Calculated properties

With HISS, we obtain for a neutral missing Ti atom (VTi) in TiMo5Pt2 (space group P-4m2) (32-atom cell) an average DOS within approximately ±0.4 eV of the Fermi level of 0.679 states/eV per atom.
Calculations on a La atom occupying an Y lattice site (LaY) in YZnNiGe2 (space group I-4m2) (1 in 5) with r²SCAN yield an average DOS within approximately ±0.4 eV of the Fermi level of 0.251 states/eV per atom.
With rev-vdW-DF2+SOC, we obtain for KTlInTiCl6 (space group R3) an average DOS within approximately ±0.4 eV of the Fermi level of 0.406 states/eV per atom, a maximum spin magnetic moment on a single atom of 0.851 Bohr magnetons and a magnitude of the largest atomic orbital magnetic moment of 0.040 Bohr magnetons.
With GAM, we obtain for CaPtSn (space group P31m) an average DOS within approximately ±0.4 eV of the Fermi level of 0.483 states/eV per atom.
With r2SCAN+SOC, we obtain for IrCuZn6 (space group Pmm2) an average DOS within approximately ±0.4 eV of the Fermi level of 0.286 states/eV per atom.
Calculations on a neutral Sn self-interstitial (Sn_i) in Sn3BiTe4 (space group R-3m) (32-atom cell) with r²SCAN yield an average DOS within approximately ±0.4 eV of the Fermi level of 0.351 states/eV per atom.
Calculations on a Sb atom occupying an As lattice site (SbAs) in U3As4 (space group I-43d) (1 in 16) with rVV10 yield an average DOS within approximately ±0.4 eV of the Fermi level of 1.696 states/eV per atom, a spin polarization ratio near the Fermi energy of 79.50 %, a total magnetization of the cell of 23.91 Bohr magnetons and a maximum spin magnetic moment on a single atom of 1.801 Bohr magnetons.
With r2SCAN+SOC, we obtain for a Si atom occupying a Ga lattice site (SiGa) in Pt2Ga2Al (space group P-3m1) (1 in 18) an average DOS within approximately ±0.4 eV of the Fermi level of 0.180 states/eV per atom.
Calculations on ScFe4Si2 (space group P4_2/mnm) with HSE yield an average DOS within approximately ±0.4 eV of the Fermi level of 0.395 states/eV per atom, a spin polarization ratio near the Fermi energy of -18.72 % and a maximum spin magnetic moment on a single atom of 2.732 Bohr magnetons.
Calculations on Y6CSe5 (space group C2/m) with HSE yield an average DOS within approximately ±0.4 eV of the Fermi level of 0.353 states/eV per atom.
With LDA, we obtain for PtSbS (space group P2_13) an average DOS within approximately ±0.4 eV of the Fermi level of 0.426 states/eV per atom.
With rev-vdW-DF2, we obtain for YPdAs (space group P4/nmm) an average DOS within approximately ±0.4 eV of the Fermi level of 0.152 states/eV per atom.
Calculations on a neutral missing As atom (VAs) in ScNi4As2 (space group P4_2/mnm) (28-atom cell) with r2SCAN-L yield an average DOS within approximately ±0.4 eV of the Fermi level of 0.806 states/eV per atom.
Calculations on MnS2 (space group Pm) with vdW-DF2 yield an average DOS within approximately ±0.4 eV of the Fermi level of 0.280 states/eV per atom and a maximum spin magnetic moment on a single atom of 2.531 Bohr magnetons. When MnS2 (Pa-3) is measured, the ordered moment is 5 μB (for Mn, 4.2 K).
Calculations on Nb3WC4 (space group R-3m) with r²SCAN yield an average DOS within approximately ±0.4 eV of the Fermi level of 0.363 states/eV per atom.
Calculations on Sn substituting for Bi in Au7Bi (space group Fm-3m) (1 in 4) with r²SCAN yield an average DOS within approximately ±0.4 eV of the Fermi level of 0.319 states/eV per atom.